First-principles data

When the Cl_O defect in a-In-Ga-O (In/Ga = 1/5) (at an O position whose bonds measured 1.85 and 1.86 Å to Ga and 2.18 Å to In before the defect was introduced) is calculated with HISS (remark: a learned potential made the glass; not checked against measurements; one site in one model), the ΔE for filling V_O with ½Cl$_{2}$ (q = 0 → +1, E$_{F}$ = E$_{CBM}$, negative if favorable) is -1.15 eV and the ΔE for filling V_O with ½Cl$_{2}$ (q = +2 → +1, E$_{F}$ = E$_{CBM}$, negative if favorable) is -3.75 eV.

We ran DD-PBE0 on Cl on O's site in amorphous InGaZnO4 of low density (5.24 g/cm³) (at an O site originally bonded to Zn at 2.02 Å, Zn at 2.04 Å, In at 2.22 Å, In at 2.23 Å) (remark: a learned potential made the glass; not checked against measurements; one site in one model) and found that its ΔE for filling V_O with ½Cl$_{2}$ (q = 0 → +1, E$_{F}$ = E$_{CBM}$, negative if favorable) is -2.23 eV and its ΔE for filling V_O with ½Cl$_{2}$ (q = +2 → +1, E$_{F}$ = E$_{CBM}$, negative if favorable) is -3.49 eV.